Experimentally, CuGe2P3 (E1, F-43m) has an optical gap of 0.9 eV (powder, 300 K, diffuse reflection). When orthorhombic CuGe$_2$P$_3$ [No. 44] is calculated with HSE06 (remark: doubtful), the calculated min. direct gap is 0.580 eV.
When orthorhombic Na$_2$PtS$_2$ [No. 71] (uniaxial strain ε = +1.6% along [010]) is calculated with HSE06, the lattice parameter a is 3.508 angstrom, the lattice parameter b is 6.818 angstrom, the length of lattice vector c is 8.472 angstrom, the density is 5.002 g/cc, the mean distance to the closest neighbouring atom is 2.606 angstrom and the shortest bond length from Pt to its first coordination sphere is 2.349 angstrom.